{"formula": "gas-phase dissociative ionization e⁻ + TaF5(PMe3) → TaF5 + PMe3⁺ + 2 e⁻", "xc": "B2GP-PLYP-D3(BJ)//ωB97X-D3(BJ)", "remark": "not checked against measurements", "thermochemical threshold at 0 K [eV]": 9.08}
{"formula": "clean copper (111) surface", "case": "ordered monolayer of the carboxylic acid C13H26O2 (R-COOH → RCOO* + ½ H2, R = dodecyl), molecular coverage 3.64 nm⁻², 1 per periodic cell", "xc": "r2SCAN+rVV10 on rev-vdW-DF2 geometries", "remark": "this kind of calculation missed its lab check; such changes were mostly too negative", "ΔΦ [eV]": -0.99}
{"formula": "H loss from adsorbed N2H4 to give NH2NH* and H* on Ru(0001) after preadsorption of 1.3 C5H5 per nm²", "case": "supercell area of 1.59 nm²", "xc": "optB88-vdW//rev-vdW-DF2", "remark": "the same calculation in rev-vdW-DF2 missed its lab check on clean surfaces' barriers", "forward barrier Ea,fwd, referenced to the adsorbed reactant [eV]": 0.95, "Ea of the reverse step, with the products adsorbed apart as the reference [eV]": 1.68}
{"formula": "dried non-crystalline SiO2 featuring exposed, strained Si sites and free OH groups at an areal density of 1.4 nm⁻²", "case": "reaction O-H* + AsH3 → O-AsH2* + H2, surface cell area 1.45 nm²", "xc": "r2SCAN+rVV10", "remark": "one patch of a glass that a learned potential made; the slab has a lower form", "QTAIM charge of the reacting O atom at the transition state [e]": -1.48, "QTAIM charge of the reacting As atom at the transition state [e]": 1.11}
{"formula": "reaction Rh(C2H4)2(Cp)* → Rh(C2H4)(Cp)* + C2H4* on Rh(111) precovered with 1.3 (Cp) per nm²", "case": "supercell area of 1.57 nm²", "xc": "optB88-vdW//rev-vdW-DF2", "remark": "the same calculation in rev-vdW-DF2 missed its lab check on clean surfaces' barriers", "forward barrier Ea,fwd, referenced to the adsorbed reactant [eV]": 0.94, "ETS(covered) − ETS(clean), both relative to the gas phase [eV]": -0.28}
{"formula": "amorphous In-Ga-Zn oxide (In:Ga:Zn = 5:1:6)", "case": "O atom (neighbours In at 2.14 Å (which has 5 O), In at 2.14 Å (5 O), In at 2.20 Å (5 O), Zn at 2.33 Å (4 O); 2.58 Å from the defect) at an O vacancy holding two H (charge 0; as two H on metals; the missing O was bonded to 3 In; nearest metals In at 2.0 Å, In at 2.4 Å, In at 2.5 Å, In at 2.6 Å and In at 3.1 Å)", "xc": "r2SCAN ΔSCF", "remark": "not checked against measurements; a learned potential made the glass; includes a lasting rearrangement of the glass", "O 1s core-level binding energy shift relative to the O average in the defect-free film [eV]": 0.03}
{"formula": "the aqueous cleavage of the Si-O bond of Si(OH)3-OSiH3 (a cluster model of SiO2) by HF2⁻ with NH4⁺", "case": "3 further explicit waters, etchant at 1 mol/L, its parts already together, associative path", "xc": "ωB97M-V/C-PCM//B3LYP-D4", "remark": "this method missed its lab check; the change with temperature is unreliable", "log10 of the reaction rate per bond in 1/s from the Eyring equation at 80 °C with the preassociated etchant complex at 1 M": 3.5}
{"formula": "ZnGaInO4", "sg": "P2/m, No. 10", "case": "gallium–oxygen divacancy, Ga and Zn ordered in rows, charge 0, spin 1/2, on the O site with 2 Ga and 2 Zn at a mean 1.99 Å, about C1 symmetry, nucleus: In with 6 O at 2.10 to 2.26 Å, 4.75 Å from the atom with the most spin", "xc": "PBEsol on HSE06 geometries", "CQ(¹¹⁵In) [MHz]": 190, "Voronoi atomic spin population ρ [electrons]": 0.000}
{"formula": "Mo(CO)(NO)(a) → Mo(NO)(a) + CO(a) on the molybdenum (111) surface", "xc": "rev-vdW-DF2", "remark": "this method puts whole depositions too far uphill", "energy of reaction with all species adsorbed separately [eV]": 0.19}
{"formula": "amorphous HfO2 bearing 6.7 OH groups per square nanometer", "case": "surface Hf atom (bonded to 6 O, and to O of the adsorbate; 3.0 Å below the adsorbate-free surface's top heavy atom) beside intact adsorbed BuOH, surface coverage 0.84 nm⁻²", "xc": "PBEsol ΔSCF on r2SCAN+rVV10 geometries", "remark": "its lab check passed, but had no case like this; one small patch, and a learned potential made the glass; less sure for a transition metal in a compound", "ΔEB(Hf 4f7/2) relative to the substrate line [eV]": 0.39}
{"formula": "B in place of one Si atom 5.4 Å below the Si-terminated C49-TiSi2(021) surface", "case": "axes a < c < b", "xc": "r2SCAN+rVV10 on rescaled rev-vdW-DF2 geometries", "remark": "the same calculation in rev-vdW-DF2 missed its lab check on pure metals; the real surface would probably be partly covered by its own adatoms", "reaction energy of B-for-Si substitution by BH3 gas, with 3/2 H2(g) and solid Si as by-products [eV]": -0.56}
{"formula": "cleavage of hydrogen from surface-bound CH3CH(CH3)NCCH3, with CH3C(CH3)NCCH3 and H both staying adsorbed, on θ-CuAl2(001) terminated by aluminum", "xc": "optB88-vdW//rev-vdW-DF2", "remark": "the same calculation in rev-vdW-DF2 missed its lab check", "forward barrier Ea,fwd, referenced to the adsorbed reactant [eV]": 0.83}